| crystal | symmetry | method | ΔE_mix vs. Pm In₂PAs and Pm Al₂PAs [meV atom⁻¹] |
|---|---|---|---|
| AlInPAs | Pm | PET-OMAD-S (machine-learned potential) | 11.50 |